DFT results

compound; theory; remark; result
interface between CuZn (110) and Hf-terminated HfB2 (0001); r²SCAN+rVV10; -; "ideal work of separation 3.92 J/m^2; work of adhesion (capped at twice the metal surface energy) 3.23 J/m^2; contact angle 0 degrees; interface spacing 2.38 Å"
R-3m Bi(01-12) on P63/mmc BaAgSb(10-10); r²SCAN+rVV10; this method failed a lab check: work of separation; ideal work of separation 0.55 J/m^2
cubic NaCl (110)/cubic CeO2 (110) stack; r²SCAN+rVV10; -; "ideal work of separation 0.97 J/m^2; shortest distance across the interface 2.36 Å; interfacial dipole shift 1.86 eV"
orthorhombic SrCaSn (101)/tetragonal PtS (110) stack; r²SCAN+rVV10; -; "ideal work of separation 2.43 J/m^2; shortest distance across the interface 2.51 Å; interfacial dipole shift -2.64 eV"